* CuHg2AlTe4 [I-42m], neutral Hg vacancy: r2SCAN+rVV10 vacancy-induced change in total magnetic moment 0.00 Bohr magnetons
* Ag₂Cs₂Te₄Zr [No. 21], neutral Te vacancy: r2SCAN+rVV10 vacancy-induced change in total magnetic moment 0.00 Bohr magnetons
* Ba₂Li₃N₄Ta [No. 15], neutral N vacancy: r2SCAN vacancy-induced change in total magnetic moment 1 Bohr magnetons
* Ca₄HfN₄ [No. 2], neutral N vacancy: r2SCAN (remark: unsure) vacancy-induced change in total magnetic moment 0.00 Bohr magnetons
* Ag₂Se₂SiTe₂Zn [No. 5], neutral Zn vacancy: r2SCAN+rVV10 vacancy-induced change in total magnetic moment 0.00 Bohr magnetons
* Cu₂GeSTe₃Zn [No. 1], neutral Cu vacancy: r2SCAN vacancy-induced change in total magnetic moment 0.00 Bohr magnetons
* F₂₀O₅Te₄W [No. 2], neutral Te vacancy: r2SCAN+rVV10 vacancy-induced change in total magnetic moment 0.00 Bohr magnetons
* AgNaO [No. 139], neutral O vacancy: HSE06 vacancy-induced change in total magnetic moment 0.00 Bohr magnetons
* ZrTiInN [P-3m1], neutral N vacancy: r2SCAN vacancy-induced change in total magnetic moment 0.00 Bohr magnetons
* AgCaSr₂ [No. 62], neutral Sr vacancy: r2SCAN vacancy-induced change in total magnetic moment 0.00 Bohr magnetons
* Na2Zn2Se3 [C2/c], neutral Se vacancy: r2SCAN+rVV10 vacancy-induced change in total magnetic moment 0.00 Bohr magnetons
* Zn2Al2S5 [C2], neutral Zn vacancy: r2SCAN vacancy-induced change in total magnetic moment 2 Bohr magnetons
* BNi₂O₅V [No. 18], neutral O vacancy: r2SCAN+U vacancy-induced change in total magnetic moment 0.00 Bohr magnetons
* Ga₂Pd₃Y [No. 194], neutral Ga vacancy: r2SCAN vacancy-induced change in total magnetic moment 0.00 Bohr magnetons
* Hf₃N₄Na [No. 12], neutral N vacancy: r2SCAN vacancy-induced change in total magnetic moment 0.00 Bohr magnetons
* Ca₃Pd₆Sb₅ [No. 59], neutral Ca vacancy: r2SCAN vacancy-induced change in total magnetic moment 0.00 Bohr magnetons
* Ti4SiN2 [P63/mmc], neutral N vacancy: r2SCAN vacancy-induced change in total magnetic moment 0.00 Bohr magnetons
* BaCu₄S₄ [No. 164], neutral Cu vacancy: r2SCAN vacancy-induced change in total magnetic moment 0.00 Bohr magnetons
* AgInMg₂Te₄ [No. 121], neutral Mg vacancy: r2SCAN vacancy-induced change in total magnetic moment 0.00 Bohr magnetons
* Rb₂Se₄Te [No. 12], neutral Se vacancy: r2SCAN+rVV10 vacancy-induced change in total magnetic moment 0.00 Bohr magnetons
* AgLiZn₆ [No. 25], neutral Zn vacancy: r2SCAN vacancy-induced change in total magnetic moment 0.00 Bohr magnetons
* AlMgN₃Si [No. 9], neutral N vacancy: r2SCAN vacancy-induced change in total magnetic moment 1 Bohr magnetons
* AgHg2InTe4 [I-42m], neutral Te vacancy: r2SCAN+rVV10 vacancy-induced change in total magnetic moment 0.00 Bohr magnetons
* ordered Hf₀.₁₂₅Ti₀.₈₇₅N [No. 225], neutral N vacancy: r2SCAN vacancy-induced change in total magnetic moment 0.00 Bohr magnetons
* Fe₄Nb₄Si₇ [No. 139], neutral Fe vacancy: r2SCAN vacancy-induced change in total magnetic moment 2.01 Bohr magnetons
* BaHgO2 [R-3m], neutral O vacancy: r2SCAN vacancy-induced change in total magnetic moment 0.00 Bohr magnetons
* Ag2Bi4Te7 [R-3m], neutral Bi vacancy: r2SCAN+rVV10 vacancy-induced change in total magnetic moment 0.00 Bohr magnetons
* Ti4ON [I41md], neutral N vacancy: r2SCAN vacancy-induced change in total magnetic moment 0.00 Bohr magnetons
* CsMgScSe3 [Cmcm], neutral Se vacancy: HSE06 vacancy-induced change in total magnetic moment 0.00 Bohr magnetons
* double perovskite La₂MgO₆Ti, neutral O vacancy: r2SCAN vacancy-induced change in total magnetic moment 0.00 Bohr magnetons
* ordered GaTe₀.₅Se₀.₅ [No. 160], neutral Ga vacancy: r2SCAN+rVV10 vacancy-induced change in total magnetic moment 0.00 Bohr magnetons
* CdMgS₄Zn₂ [No. 121], neutral Zn vacancy: r2SCAN vacancy-induced change in total magnetic moment 0.00 Bohr magnetons